According to optB88-vdW, the neutral Zr self-interstitial in SnZr4S8 (R-3m, no. 166) (26-atom cell, from the pure elements) (remark: doubtful: it includes the strain energy of another functional's geometry) has a defect formation energy of -0.95 eV. At the r2SCAN+SOC level, a neutral Hf vacancy (site 1 of 3) in In3Hf5 (Cmmm, no. 65) (32-atom cell, In-rich) (remark: doubtful: it includes the strain energy of another functional's geometry) shows a defect formation energy of 1.53 eV. According to PET-MAD-S 1.6 (machine-learned potential), a neutral Mg vacancy in Ga5Mg (R32, no. 155) (24-atom cell, Ga-rich) has a defect formation energy of 0.83 eV. At the SCAN+rVV10 level, a neutral Cu vacancy in CuSO3 (C2/m, no. 12) (30-atom cell, from the pure elements) (remark: doubtful: it includes the strain energy of another functional's geometry) shows a defect formation energy of 2.42 eV. According to vdW-DF-cx, a neutral Nb vacancy (9-fold site) in Nb3Te2 (I4/mmm, no. 139) (25-atom cell, Te-rich) (remark: doubtful: it includes the strain energy of another functional's geometry) has a defect formation energy of 1.73 eV. At the PET-OMAD-S (machine-learned potential) level, a neutral vanadium vacancy in ZnPd2V (P4/mmm, no. 123) (32-atom cell, from the pure elements) shows a defect formation energy of 1.86 eV. At the r2SCAN level, a neutral Cu interstitial defect in MoSi2C3 (P6_3mc, no. 186) (48-atom cell, from the pure elements) shows a defect formation energy of 3.38 eV. According to PBEsol, a neutral Ta vacancy (next to 12 Co and 4 Ta) in Ta3NbCo8 (P-4m2) (24-atom cell, from the pure elements) has a defect formation energy of 2.93 eV. At the PBEsol level, a neutral H interstitial defect in Al2In5PAs6 (Imm2, no. 44) (28-atom cell, from the pure elements) shows a defect formation energy of 1.65 eV. At the r2SCAN+D3(BJ)-ATM level, a neutral Si-on-C antisite (site 4 of 6) in Ge5Si3C6 (P1) (28-atom cell, from the pure elements) shows a defect formation energy of 1.69 eV. At the PBEsol level, a neutral Nb vacancy (site 4 of 5) in WNb11 (Immm, no. 71) (36-atom cell, Nb-rich) shows a defect formation energy of 2.97 eV. According to r2SCAN, a neutral Si vacancy (next to 1 Ge and 3 Sn) in Sn3Ge4Si5 (Cm) (24-atom cell, from the pure elements) has a defect formation energy of 1.33 eV. According to HSE06, a neutral Al-on-Cr antisite defect in AlGa2CrO6 (R3, no. 146) (40-atom cell, from the pure elements) (remark: doubtful: it includes the strain energy of another functional's geometry) has a defect formation energy of -2.01 eV. At the vdW-DF2 level, a neutral Te-on-W antisite defect in MoWSe3Te (P-6m2, no. 187) (48-atom cell, from the pure elements) (remark: doubtful: it includes the strain energy of another functional's geometry) shows a defect formation energy of 5.77 eV. According to MACE-MPA-0 (machine-learned potential), a neutral P-on-As antisite defect (site 4 of 5) in Ga5In2P2As5 (Imm2, no. 44) (28-atom cell, from the pure elements) has a defect formation energy of -0.13 eV. According to r2SCAN, a neutral Cr vacancy (next to 8 Cr) in Cr3W (Fm-3m, no. 225) (32-atom cell, W-rich) (remark: doubtful: a missing or small moment may come from starting with too little spin, or none) has a defect formation energy of 3.70 eV. According to LDA, a neutral C interstitial defect in Cu2AgY5 (I4/mcm, no. 140) (32-atom cell, from the pure elements) (remark: doubtful: it includes the strain energy of another functional's geometry) has a defect formation energy of -0.23 eV. According to PET-OMAD-S (machine-learned potential), a neutral Si vacancy in PdPtSi (Pnma, no. 62) (24-atom cell, from the pure elements) has a defect formation energy of 2.55 eV. According to PBEsol, a neutral O interstitial in TiTa5W6 (C2/m) (24-atom cell, from the pure elements) has a defect formation energy of -2.60 eV. According to HSE06, a neutral Ti vacancy in Cu4TiMg (F-43m, no. 216) (24-atom cell, from the pure elements) (remark: doubtful: it includes the strain energy of another functional's geometry) has a defect formation energy of 0.65 eV. At the r2SCAN+rVV10+SOC level, a neutral Mg vacancy (next to 12 Mg) in NiZrMg14 (P-6m2, no. 187) (32-atom cell, from the pure elements) (remark: doubtful: it includes the strain energy of another functional's geometry) shows a defect formation energy of 0.92 eV. At the PET-OMat-S (machine-learned potential) level, a neutral Hf-on-vanadium antisite defect in PtVHf2N (P4/mmm, no. 123) (30-atom cell, from the pure elements) shows a defect formation energy of 0.44 eV. According to PBEsol, a neutral Rh-on-Ce antisite defect in Rh12Ce4Si (Im-3m, no. 229) (34-atom cell, from the pure elements) has a defect formation energy of 3.76 eV. At the HSE06 level, a neutral O interstitial defect in ZnCuIrY3Mg3 (P3, no. 143) (27-atom cell, from the pure elements) (remark: doubtful: it includes the strain energy of another functional's geometry) shows a defect formation energy of -4.33 eV. According to vdW-DF-C09, a neutral Sr vacancy (10-fold site) in AlSr3O4H (I4/mcm, no. 140) (36-atom cell, from the pure elements) (remark: doubtful: it includes the strain energy of another functional's geometry) has a defect formation energy of 8.83 eV. At the PBEsol level, a neutral Se-on-Hg antisite defect in Zn3Hg2S4Se (I-4m2, no. 119) (30-atom cell, from the pure elements) shows a defect formation energy of 1.91 eV. According to GAM, a neutral As vacancy (next to 4 Al) in Al5InAs3Sb3 (P3m1, no. 156) (36-atom cell, from the pure elements) has a defect formation energy of 3.58 eV. At the PET-MAD-S 1.6 (machine-learned potential) level, a neutral Fr vacancy in InNaFr2Br6 (Fm-3m, no. 225) (30-atom cell, from the pure elements) shows a defect formation energy of 3.98 eV. At the PBEsol level, a neutral Hf-on-Ga antisite (12-fold site) in Hf3Co2Ga4 (P3) (27-atom cell, from the pure elements) shows a defect formation energy of 1.05 eV. According to r2SCAN+rVV10, a neutral N-on-C antisite defect (next to 4 Hf and 2 Zr) in ZrHfCN (P4mm, no. 99) (48-atom cell, from the pure elements) has a defect formation energy of -1.87 eV. At the PBEsol level, a neutral Se vacancy in YSeF (Pnma) (24-atom cell, from the pure elements) shows a defect formation energy of 4.40 eV. At the PBEsol level, a neutral Hf-on-As antisite defect in CuHf6As2 (P31m, no. 157) (27-atom cell, from the pure elements) shows a defect formation energy of 3.99 eV.